Simulation summary

[r²SCAN+rVV10] Hf0.5Zr0.5O2:Ba (Pca2₁, 6.25% cation-site substitution, 3.12% of O sites vacant for charge balance), (111) film, equibiaxial strain -2%, one SQS realization (Hf15Zr15Ba2O62), lowest unconstrained path found for polarization switching in 32 f.u.: V_TS per cation = 33.69 Å3, calculated band gap (at the transition state) = 4.41 eV